O-site N near the a-Al2O3/a-InGaZnO4 interface, mixed Al/Ga/In coordination (1/1/1), 0.6 Å inside a-InGaZnO4 from interface 2; HSE06 (remark: one site in one model; the glass itself may hold the carrier; not converged with the cell's size; this method missed its lab check); +1/0 CTL referenced to the VBM of amorphous InGaZnO4 2.15 eV; trap level (+1/0) below E_C of a-InGaZnO4 0.47 eV; +1/0 CTL referenced to the VBM of amorphous Al2O3 2.02 eV; trap level (+1/0) below E_C of a-Al2O3 3.41 eV
TaSi2 (P6222), O trapped at a vacancy of Ta, O next to 3 Si, including the vacancy's formation, O taken from H2O with release of H2, removed Ta referred to the pure element; r2SCAN (remark: not checked against measurements); solution energy E_sol excluding zero-point energy 3.99 eV; zero-point-corrected energy of solution ΔE_sol 3.77 eV
amorphous In-Ga oxide (In:Ga = 1:5), Ga atom (bonded to 5 O; 3.71 Å from the defect) at an O vacancy holding one H (charge -1; as H on metal; the missing O was bonded to 3 Ga; nearest metals Ga at 2.0 Å, Ga at 2.2 Å, Ga at 2.2 Å, Ga at 3.4 Å and In at 3.5 Å); HSE06 on r2SCAN geometries (remark: such values missed their lab check; a learned potential made the glass; it may ionize in a larger cell; metals trap two of the electrons, and in HSE06 such forms are almost never as stable as charge +1); NQCC C_Q for Ga-71 11.7 MHz
amorphous In-Ga-Zn oxide (In:Ga:Zn = 2:1:1), O atom (bonded to 1 In, 1 Ga and 1 Zn; 3.79 Å from the defect) at an O vacancy (charge +2; the missing O was bonded to 3 In and 1 Zn; nearest metals In at 2.2 Å, In at 2.4 Å, In at 2.4 Å, Zn at 2.9 Å and Ga at 3.5 Å); HSE06 on r2SCAN geometries (remark: such values missed their lab check; a learned potential made the glass; includes a lasting rearrangement of the glass); ¹⁷O quadrupole coupling constant (C_Q) 4.64 MHz
Ru(tmm)(CO)3 adsorbed on Al/Ru-terminated RuAl(110), tmm: trimethylenemethane; rev-vdW-DF2 (remark: a pose with a barely broken bond is lower; some starts fell apart, so it may be short-lived); d_max(C-C) within the adsorbate 1.47 Å; length of the longest C-O bond within the adsorbed species 1.25 Å
rhombohedral ZnInGaO4 (R3m, rhombohedral), B(In) center, ordered supercell, q = +3, 1 unpaired electron, off-site B; HSE06; interatomic distance between B and the closest of the oxygen atoms neighboring it or its unrelaxed position 1.49 Å; B–O stretching force constant for the nearest O among the neighbors of B and of its initial site 8.7 eV/Å²; d(B–O) for the 2nd closest O neighboring B or its starting site 1.50 Å; B–O bond-stretching force constant k (2nd closest O among the neighbours of B and of its original site) 7.6 eV/Å²; d(B–O) for the 3rd closest O neighboring B or its starting site 1.50 Å; B–O stretching force constant for the 3rd nearest O among the neighbors of B and of its initial site 8.1 eV/Å²
CH3 adsorbed on Si-terminated CoSi2(111) precovered with 2.7 Me-amd per nm², 1.49 nm² cell, Me-amd: N,N'-dimethylacetamidinate; r2SCAN+rVV10//rev-vdW-DF2 (remark: the same calculation in rev-vdW-DF2 missed its lab check on clean surfaces; the layer has a lower arrangement that the search missed); energy of adsorption (negative = exothermic) -2.24 eV
HF-dosed m-WO3(001), initially clean, at an uptake of 0.9 HF nm⁻², periodic surface cell, 1.08 nm² in area; RPBE//r2SCAN+rVV10; vacuum level offset between the modified and unmodified surfaces (modified minus unmodified), referenced to the bulk-like region of the slab 0.00 eV
bixbyite In2O3 (Ia-3, cubic), As(O) center, M_tot = 0 μ_B at q = +3, M_tot = 1 μ_B at q = +2, metastable state at q = +3; HSE06 (remark: it has rearranged away from the named sites; one charge is never the lowest (negative U)); mass-weighted lattice relaxation ΔQ between the +3 and +2 charge states 6.91 amu^½ Å; largest atomic displacement between the +3 and +2 charge states 1.05 Å
one Br atom on free-standing graphene with a divacancy whose 4 rim atoms are replaced by N and O in turn, at the transition state for passing through; r2SCAN+rVV10 (remark: bonds of the sheet break open); vertical distance from the central plane of the sheet 0.31 Å; Bader charge on Br 0.20 e; PAW-sphere magnetic moment of Br 0.00 μB; closest Br···C contact distance between guest and sheet 1.87 Å; maximum displacement magnitude u_max among sheet atoms 3.28 Å; E_def(sheet) 4.67 eV
the aqueous oxidation of the Si-Si bond of SiHF-Si on an edge of a ten-atom cage cut from silicon and capped with H, as on a (100) face (a cluster model of silicon) by ClO⁻, 3 further explicit waters, etchant at 1 mol/L, multistep oxidation; ωB97M-V/C-PCM//B3LYP-D4 (remark: this method missed its lab check; only the oxidant's O transfer was searched, and its Cl transfer may be much faster); activation free energy at 25 °C (largest rise from the reactants or any earlier minimum) 36.6 kJ/mol; log10 of the pseudo-first-order Eyring rate constant per bond in s⁻¹ at 25 °C and 1 mol/L etchant 6.4
clean Ge(100)-p(2×2) surface with asymmetric dimers, C atom (bonded to 3 C) of intact adsorbed Ru(EtCp)2, surface concentration Γ = 0.78 nm⁻²; r2SCAN on r2SCAN+rVV10 geometries (remark: partly dissociated, with a bond stretched by over 18%; less sure, as electrons probably drifted into a level that the hole pulls down); Bader charge on core-ionised C, counting the hole's positive charge -1.20 e; adsorbate Bader electron gain in the core-hole state (overstates charge transfer) 0.49
GeS2 in non-crystalline form, one N2 molecule, bottleneck geometry for a single cell: centre to nearest atom of the empty glass 2.48 Å, shortest guest–glass separation N···S 2.76 Å; r2SCAN on r2SCAN+rVV10 geometries (remark: not checked against measurements; a learned potential made the glass; one of the path's saddles is unconfirmed, so the barrier may be too low); E_TS − E_gas for permeation (TS: highest point of the easiest path through the glass, gas: free-gas reference state) 0.75 eV; diffusion energy barrier ΔE_diff (top of the easiest pathway through the glass, with the lowest-energy site as zero) 0.73 eV
substitutional Mo on Al sites at the Σ3 (111)[1-10] STGB in CsCl-structured NiAl, areal solute density 1.76 atoms/nm²; LAK + Landauer transport (remark: the same calculation in r2SCAN missed its lab check on pure metals' clean boundaries; may not be converged); solute-induced increase in specific grain boundary resistance 0.59 fΩ m²; specific resistance 1.31 fΩ m²; mean electron reflection probability 58.5 %; Landauer G/A 0.4474 ×10¹⁵ S/m²
rhombohedral Bi2Te3, Ti(Bi) center, chemical potentials referenced to the elemental phases; rev-vdW-DF2 with HSE06 band edges (remark: not checked against measurements); defect formation energy with E_F halfway between the VBM and CBM -0.75 eV; most stable charge state with the Fermi level at midgap 1 e
amorphous ZrF4, ligand transfer F* + SiCl2(CH3)2 → Cl* + SiFCl(CH3)2, which hands Cl to a top Zr atom (originally bonded to 6 F), 1.39 nm² cell; transition-state theory on RPBE//r2SCAN+rVV10 (remark: r2SCAN+rVV10 missed its lab check on barriers; one site of one small amorphous model); common logarithm of the reaction frequency per free site in s⁻¹ at 150 °C, gas supplied at 1 Torr -13.3; common logarithm of the reaction frequency per free site in s⁻¹ at 250 °C, gas supplied at 1 Torr -10.7; common logarithm of the reaction frequency per free site in s⁻¹ at 350 °C, gas supplied at 1 Torr -8.9
α-quartz SiO2(0001), geminal silanol density 9.7 nm⁻², loaded with 2.8 nm⁻² HCl, one impact of a neutral 25 eV Ar atom, incident along the normal, on a line that passes 1.88 Å from Cl 2.1 Å above the top and 0.48 Å from H 0.6 Å above the top, slab at 0 K, depths below the host's highest atom, negative above it; r2SCAN molecular dynamics (remark: the total energy wasn't well conserved; one trajectory, not a mean); lattice kinetic energy of the slab at time 1.2 fs 0.00 eV; lattice kinetic energy of the slab at time 7.1 fs 0.00 eV; lattice kinetic energy of the slab at time 13 fs 0.01 eV; lattice kinetic energy of the slab at time 19 fs 0.10 eV; lattice kinetic energy of the slab at time 25.1 fs 0.76 eV; lattice kinetic energy of the slab at time 31.5 fs 2.28 eV
GaN, (Si(Ga)–Ca(Ga)) defect complex, charge 0, C1 symmetry, local vibrational mode: the 3rd highest of 9, mainly a stretch of N-Si; HSE06 at r2SCAN's lattice (remark: may lie within the host's longitudinal optical band); ω_harm 772 cm-1
Hf0.5Zr0.5O2/SiO2/Si(001), Si atom (bonded to 1 O at 1.68 Å and 3 Si at 2.39 to 2.49 Å; 1.3 Å from the defect's centre; 0.3 Å into the Si from the Si/SiO2 interface at the channel's upper face) at an O vacancy (charge 0; 0.1 Å into the amorphous SiO2 from the Si/SiO2 interface at the channel's upper face) in a stack; PBEsol ΔSCF on HSE06 geometries (remark: atoms' shifts narrowly missed their lab check; one small model of the interface; the frozen core made Si's shifts 12% too large in test molecules); Si 2p chemical shift relative to the same atom in the absence of the defect -0.60 eV; Si 2p chemical shift due to initial-state effects, relative to the same atom in the defect-free system -0.19 eV; final-state component of the Si 2p CLS vs. the same atom in the defect-free cell -0.41 eV
cubic BN, (H(i)–V(N)) defect complex, charge +1, spin 1/2, about C3v symmetry, nucleus: H with 1 B at 1.22 Å, part of the defect and with the most spin; PBEsol on HSE06 geometries; isotropic hyperfine constant a of the ¹H nucleus 160 MHz; ¹H anisotropic hyperfine constant b (A∥ = a + 2b) 25.3 MHz; integrated spin magnetization in the atom's Voronoi volume 0.164 electrons
two MoSSe layers sliding from AbA BcB to AbA CaC stacking, the top one S-Mo-Se and the bottom one Se-Mo-S from below, under 2 GPa of vertical compressive stress, atomic planes lettered upward, capitals mark anions; LDA (remark: the same calculation in r2SCAN+rVV10 missed its lab check); Frenkel–Kontorova width of a shear-type domain wall 2.63 nm
the aqueous cleavage of the Si-N bond of SiF3-NHSi(OH)3 (a cluster model of silicon nitride) by water, 3 further explicit waters, in pure water, associative path; PBE0-D3(BJ)/SMD//B3LYP-D4 (remark: this method missed its lab check; the change with temperature is unreliable; ωB97M-V's Si-N barriers are far below those from measured etch rates); log10 of the Eyring rate constant per bond (s⁻¹) in pure water at 80 °C 9.1; log10 of the Eyring rate constant per bond (s⁻¹) in pure water at 160 °C 8.3
the aqueous cleavage of the Si-Br bond of Si(SiH3)3-Br (a cluster model of silicon after a halogen's etch) by HO2⁻ (keeping its O-O bond), 3 further explicit waters, etchant at 1 mol/L, associative path; PBE0-D3(BJ)/SMD//B3LYP-D4 (remark: this method missed its lab check; the change with temperature is unreliable; rough, as its top isn't a saddle); log10 of the pseudo-first-order Eyring rate constant per bond in s⁻¹ at 80 °C and 1 mol/L etchant 7.8
hydroxyl-terminated monoclinic HfO2 (-111) (terminal OH: 2.3 nm⁻², bridging OH: 2.3 nm⁻², H2O: 2.3 nm⁻²), C atom (in C4F5; bonded to 2 C and F; C-C 1.35 to 1.43 Å, C-F 1.37 Å) of reacted hexafluorobutadiene (split into F (on Hf) and C4F5 (on O)), surface concentration Γ = 0.76 nm⁻²; r2SCAN ΔSCF on r2SCAN+rVV10 geometries (remark: not checked against measurements; other products may be lower); C 1s ΔBE relative to C bonded to 2 C and F in the isolated gas-phase C4F6 molecule -2.76 eV; initial-state part of the C 1s shift (relative to C bonded to 2 C and F in gaseous C4F6) -1.34 eV; final-state (screening) part of the C 1s shift (relative to C bonded to 2 C and F in gaseous C4F6) -1.42 eV
Ta adatom at a close-packed Pt(100) step; transition-state theory on RPBE with r2SCAN+rVV10's prefactor (remark: the same calculation in r2SCAN+rVV10 missed its lab check on barriers; the adatom is metastable, as it's lower once it enters or rearranges the surface); hop frequency per pathway on the terrace at 25 °C 1.7e-21 s⁻¹; hop frequency per pathway on the terrace at 100 °C 7.9e-15 s⁻¹; hop frequency per pathway on the terrace at 250 °C 3.2e-07 s⁻¹; hop frequency per pathway on the terrace at 400 °C 0.0053 s⁻¹
cubic MgZn7Se8 (F-43m, cubic), As(i) center, ordered structure, atoms exchanged with the bulk elements; HSE06 (remark: a lower state may be missing; not checked against measurements); defect formation energy with E_F halfway between the VBM and CBM 3.39 eV; most stable charge state with the Fermi level at midgap 1 e; E_form at the VBM (q = +1) 2.14 eV; E_form at the VBM (q = 0) 3.67 eV; E_form at the VBM (q = -1) 5.41 eV
amorphous In-Ga-Zn oxide (In:Ga:Zn = 2:3:1), O atom (bonded to 1 In and 2 Ga; to 1 In, 2 Ga and 1 Zn without the defect; 2.38 Å from the defect) at interstitial H (charge +1; as a hydroxyl; nearest metals Zn at 2.5 Å, In at 2.7 Å, Zn at 2.7 Å, In at 2.8 Å and Ga at 3.1 Å); LAK on r2SCAN geometries (remark: such values missed their lab check; a learned potential made the glass; includes a lasting rearrangement of the glass; the sign means little, as η is near 1); ¹⁷O quadrupole coupling constant (C_Q) -1.64 MHz
gaseous SeOF2, name: difluorooxoselenium; G0W0@ωB97X-D3(BJ)//ωB97X-D3(BJ); vertical ionization energy from occupied level 7 (counted from the HOMO, degenerate levels as one) 17.9 eV; vertical ionization energy from occupied level 8 (counted from the HOMO, degenerate levels as one) 18.7 eV
sphalerite (ZnS), (H(i)–Ag(Zn)) defect complex, charge 0, C3v symmetry, local vibrational mode: the highest of 4, mainly a stretch of S-H; r2SCAN; deuterium isotopic shift Δν in the harmonic approximation (D substituted for the defect H) -658.8 cm-1; ν(H)/ν(D) (harmonic, H → D at the defect) 1.393; Δω_harm (³²S → ³⁴S, one S at 1.37 Å from the defect H atom) -2.1 cm-1
O atom adsorbed on Mo(321) at an O precoverage of 7.8 nm⁻², slab area 1.67 × 10⁻¹⁴ cm² per cell; optB88-vdW//rev-vdW-DF2 (remark: the same calculation in rev-vdW-DF2 missed its lab check on clean surfaces; the layer rearranges into a higher form than its reference, and a lower one may exist); formation energy (reference species: H2O(g), H2(g)) -1.52 eV
pristine Rh(111), band of the umbrella of CH3 bonded to In (2 modes per cell) at the reacting site after the step InMe3 → InMe2* + Me*, computational cell 1.0 nm² in area; r2SCAN+rVV10 (remark: not checked against measurements; the product may have lower forms); surface-normal component of the infrared intensity per cell 12 km/mol
cubic CdS (F-43m, cubic), [110] tensile deformation with full transverse and shear relaxation; r2SCAN; lowest normal-mode frequency of a small supercell at tensile strain ε = 15% (centre-of-mass translations omitted, negative for an unstable mode) 1.19 THz